MgGa6Al in P4/mmm by r2SCAN meta-GGA => density 5.587 g/cm³